First-principles data

r2SCAN+rVV10 run on methylated amorphous SiO2 (a model of SiOCH), with 2.8 Si-CH3 and 1.4 OH per nm², reaction C2F3O2* + H* → CF3COOH at a full inhibitor layer of CF3COOH (bound by CF3COOH + OH* → C2O2F3* + H2O; 0.7 per nm²), 1.45 nm² cell (remark: this method missed its lab check on layers' densities and losses; from a constrained structure, not a true saddle; one patch of a glass that a learned potential made; the products lie above the transition state; the saddle may be that of another motion; the slab may have a lower form) finished: ΔE‡ = 3.95 eV
r2SCAN run on InGaZnO4 with an amorphous structure, Ga atom (bonded to 4 O; 3.67 Å from the defect) at interstitial H (charge -1; as H on metal; nearest metals Zn at 1.7 Å, In at 1.9 Å, Zn at 2.7 Å, In at 2.9 Å and Ga at 3.3 Å) (remark: not checked against measurements; a learned potential made the glass; usually not the lowest form at this charge; includes a lasting rearrangement of the glass; without the cell's charged background, about 0.2 eV higher per unit of positive charge; with the core hole its sign may differ) finished: ΔEB(Ga 1s, initial state) with respect to the pristine-film Ga average = -0.25 eV, initial-state gallium 1s core-electron binding energy minus that of the same atom without the defect = -0.49 eV